DFT results

r2SCAN+rVV10 predicts that Zr2Pt2GaBi (I-42d) has a volume of 21.1 Å³ per atom.
DFT (r2SCAN) predicts that Si5C (P3m1, #156) (under biaxial strain of +0.8% in the (0001) plane) (remark: without LO-TO splitting) has a top optical phonon of 736 cm⁻¹.
DFT (r2SCAN) predicts that WAg2Ni (Pmmm, #47) has a density of 12.64 g/cm³, a mean distance to the nearest neighbour of 2.612 Å, a lattice constant a of 2.659 Å, a lattice constant b of 4.305 Å, a lattice constant c of 5.257 Å and a mean distance from the Ag site to its 12 nearest neighbours of 2.782 Å.
DFT (r2SCAN) gives PbAlBHfSe6 (R3, #146) a mean electron mass of 0.37 electron masses.
MS-PBEl predicts that VTa4HfC6 (P-3m1, #164) has an energy of formation of -0.62 eV per atom.
WC predicts that Li2Ga2SSe3 (C2, #5) has a calculated band gap of 2.25 eV.
DFT (PBEsol) gives K3Au2I (P4/mmm) an elastic constant C44 of 7.13 GPa, a Poisson's ratio (Hill average) of 0.284, a longitudinal speed of sound in a polycrystal of 2.253 km/s, a transverse speed of sound in a polycrystal of 1.237 km/s, an elastic Debye temperature of 129.0 K and a hole mass (harmonic mean over directions) of 0.259 m_e.
DFT (PBEsol) gives BeAgVO4 (I-4) (remark: doubtful) a hole mass (harmonic mean over directions) of 2.330 m_e.